crystal & space group & system & theory & remark & result \\
\hline
CsInBr3 & P-1 & (010) slab, slab thickness = 15.0 Å & PBEsol & - & CBM depth below vacuum 3.05 eV \\
InAlBP3 & Pmn21 & (110) surface, 10.5 Å film & HSE06 & - & IP 5.24 eV \\
LaIn3Bi2 & C2/c & (001) slab, slab thickness = 4.6 Å & HSE06 & doubtful: it includes the strain energy of another functional's geometry & γ_surf 0.43 J/m^2 \\
HfTaTi2Se8 & Cm & two-dimensional (2D) nanosheet, layer number N = 1 & HSE06+D3(BJ) & - & density of electronic states g(E) within roughly 0.2 eV on either side of the Fermi level 0.283 states/eV per atom \\
Co2Pt & C2/m & (100) slab, slab thickness = 11.6 Å & PBEsol & - & E_vac − EF 4.84 eV \\
Fe5Rh & - & (100) film, about 13 Å thick, with Cu for the outermost Fe & r2SCAN & - & density of electronic states g(E) within roughly 0.2 eV on either side of the Fermi level 0.493 states/eV per atom; spin polarization around the Fermi energy -45.85 %; highest spin moment of any atom 2.899 Bohr magnetons \\
Pd6SiSb2 & P-62m & (10-10) slab, slab thickness = 6.0 Å & HSE06 & - & calculated band-gap energy 0.00 eV \\
MgCd2Zn2S5 & Cm & (010) surface, 7.9 Å film & HSE06 & - & CBM depth below vacuum 3.50 eV \\
HfPd6Zn5 & Cmmm & Zn_{Pd}^0 center (next to 2 Hf, 4 Pd and 6 Zn), 36 atoms/cell & r2SCAN & - & density of electronic states g(E) within roughly 0.4 eV on either side of the Fermi level 0.352 states/eV per atom \\
ordered Cd0.2Zn0.8S0.4Te0.6 & Cm & V_{Zn}^0 center (site 1 of 4), 30 atoms/cell & r2SCAN & - & average outward breathing displacement of the defect's nearest neighbours 0.142 Å; maximum host-atom displacement 0.290 Å \\
Zn2SiO4 phase II & - & As_{Zn} center, site fraction 1/8 & SOGGA & - & total spin magnetic moment of the cell 0.999 Bohr magnetons; highest spin moment of any atom 0.370 Bohr magnetons \\
CsAgCl3 & I4/mmm & neutral Ag vacancy (4-fold site), 40-atom cell, from the pure elements & PBEsol & - & E_f 1.41 eV \\
ordered Sn0.4Ge0.6S0.2Te0.5Se0.3 & Pm & - & PBEsol & - & atomic volume 25.5 Å^3/atom \\
AgPt3Cu2Al10 & Amm2 & - & MACE-MPA-0 (machine-learned potential) & - & enthalpy of formation -0.36 eV per atom \\
MnB & Cmcm & (001) slab, slab thickness = 4.4 Å & HSEsol & doubtful: it includes the strain energy of another functional's geometry & γ_surf 2.90 J/m^2 \\
V2Pd8As & P-1 & Au_{Pd} center (next to 1 As), site fraction 1/24 & PET-OMat-S (machine-learned potential) & - & substitution energy E_sub 0.44 eV \\
HfVTa4Si4 & P4/m & - & vdW-DF-C09 & doubtful: it includes the strain energy of another functional's geometry & alloy formation enthalpy from the P4/mbm parent compounds VTa2Si2 and HfTa2Si2 21.76 meV per atom \\
NpSeO5 & P2_1/m & two-dimensional (2D) nanosheet, 2 ML & rVV10 & - & net spin moment 0.14 μB per atom \\
Ru5Rh & - & (100)-cut slab, approximately 12 Å in thickness, {10-11}-oriented in the parent hexagonal frame, silver in place of the outermost ruthenium & PBEsol & - & ⟨dNN⟩ 2.599 Å; vertical distance between the top and bottom atoms 11.12 Å; nearest-neighbour distance from a substitution site to the rest of the slab 2.673 Å \\
Hf4Ta3MoNb4 & I4mm & - & PBEsol & - & calculated band-gap energy 0.00 eV \\
RbO8 & C2/m & (100) slab, slab thickness = 14.0 Å & TM & doubtful: it includes the strain energy of another functional's geometry & γ_surf 0.13 J/m^2 \\
NbRhSb & F-43m & (110) slab, slab thickness = 10.9 Å & PBEsol & - & E_vac − EF 4.33 eV \\
ordered BaAl0.25In0.75SnH & P3m1 & - & MACE-MPA-0 (machine-learned potential) & - & Voigt–Reuss–Hill shear modulus 23.86 GPa; E_Hill 58.35 GPa; C11 83.84 GPa; C12 27.09 GPa; C13 20.32 GPa; C33 38.21 GPa \\
Mg3AuN & Pm-3m & O_{N} center, site fraction 1/8 & r2SCAN & - & density of electronic states g(E) within roughly 0.4 eV on either side of the Fermi level 0.292 states/eV per atom \\